Compound & Space group & Theory & Remark & E_mix (ref. GaAlO3 and InAlO3, both Cm) [meV atom⁻¹] \\
\hline
monoclinic InGaAl2O6 & Cm, #8 & HSEsol & doubtful: it includes the strain energy of another functional's geometry & -27.05 \\